1. BiHgBaK [F$\bar{4}$3m]: WC directionally averaged hole effective mass (harmonic mean) 0.386 m0